{"compound": "ThIrAl", "space_group": "P-62m", "method": "r2SCAN", "E_form [eV per atom]": -1.02}